| Crystal | Symmetry | Case | Functional | Result | lab value |
|---|---|---|---|---|---|
| titanium niobium platinum boride (Ti<sub>5</sub>Nb<sub>4</sub>Pt<sub>6</sub>B<sub>18</sub>) | P-3m1, No. 164 | (0001)-oriented surface | r²SCAN | vacuum work function 5.55 eV | - |
| ordered CoGe<sub>0.5</sub>Si<sub>0.5</sub> | P2<sub>1</sub>, No. 4 | (10-1)-oriented surface, without spin polarization | r²SCAN | specific surface energy 1.69 J m-2 | - |
| CrGeTe<sub>3</sub> | R-3, No. 148 | - | r2SCAN+rVV10 | B<sub>0</sub> 30 GPa | bulk modulus 48 GPa (298 K, Birch-Murnaghan fit with pressure derivative 4, high-pressure XRD) |
| Ni<sub>8</sub>SiSe<sub>15</sub> | Cm, No. 8 | - | r²SCAN | shear modulus 49 GPa; elastic modulus 123 GPa | - |
| orthorhombic CoTe<sub>2</sub> | Pnnm, No. 58 | (120)-oriented surface, slab: large | r²SCAN | F adsorption energy (r2SCAN) 0.30 eV | - |
| Sc2B3C | Cmcm | (111) surface | r²SCAN | vacuum work function 3.74 eV | - |
| cesium gold hydride (Cs<sub>2</sub>AuH<sub>2</sub>) | Cmce, No. 64 | (401)-oriented surface | r2SCAN+rVV10 | specific surface energy 0.19 J m-2 | - |
| W<sub>11</sub>Cu<sub>21</sub>Se<sub>4</sub>S<sub>40</sub> | P1, No. 1 | neutral vacant Cu site (VCu) | r²SCAN | vacancy-induced change in total magnetic moment 0.00 Bohr magnetons | - |
| Ho<sub>2</sub>Pt intermetallic | Pnma, No. 62 | - | PBEsol | ρ 12.35 g/cc; electronic density of states at the Fermi level N(E<sub>F</sub>) 0.91 per eV per atom | - |
| Mg<sub>9</sub>Al intermetallic | P-6m2, No. 187 | - | r²SCAN | enthalpy of formation 0.02 eV/atom | - |
| Li7Ta7WO24 | R3 | - | HSE06 | theoretical electronic band gap 4.80 eV | - |
| Sn5As6 | P3m1 | (0001) surface | r²SCAN | specific surface energy 0.03 J m-2 | - |